Calculated properties

We ran r2SCAN on ThSb2 (thorium diantimonide) (P4/nmm) (+1.5% biaxial strain parallel to (110)) and found that its density of electronic states g(E) within roughly 0.2 eV on either side of the Fermi level is 0.374 states/eV per atom, its E_strain is 7.025 meV per atom and its half-trace of the in-plane stress tensor (compression negative) is 2.381 GPa.